{"formula": "epsilon-InSe", "xc": "PET-OMat-S+D3(BJ) (machine-learned potential)", "cell volume per atom [A^3/atom]": 29.3}
{"formula": "Hf₂ZrNbO₈", "sg": "C222", "xc": "LAK", "remark": "doubtful: it includes the strain energy of another functional's geometry", "E_f [eV per atom]": -3.54}
{"formula": "La₂CdTiO₆", "sg": "Fm3̄m", "xc": "GGA-PBEsol", "remark": "without LO-TO splitting", "maximum zone-center phonon frequency (no LO-TO splitting) [cm-1]": 829}
{"formula": "Mg₄MnNi", "sg": "P6₂22", "xc": "GGA-PBE", "lattice parameter along the a axis [Å]": 5.240, "c [Å]": 14.01}
{"formula": "Ge₂SiC", "sg": "P3m1", "case": "at 12 GPa", "xc": "r²SCAN", "relative volume change [%]": -10.48}
{"formula": "Ca2TiRuO6", "sg": "I4/m", "xc": "GGA-PBE", "E_f [eV per atom]": -2.48}
{"formula": "Ag2FeGeTe4", "sg": "I-42m", "xc": "GGA-PBEsol", "remark": "not the ground state", "density of states within about 0.2 eV of the Fermi energy [states/eV per atom]": 0.794, "spin polarisation near the Fermi level [%]": -32.61, "maximum local spin moment [μB]": 2.737}
{"formula": "BaPbTi₂O₆", "sg": "Pmm2", "case": "-1.5% biaxial strain parallel to (100)", "xc": "AM05", "remark": "doubtful: it relaxed to a cell whose proportions differ from the given one's by over 8%", "calculated bandgap energy [eV]": 1.96}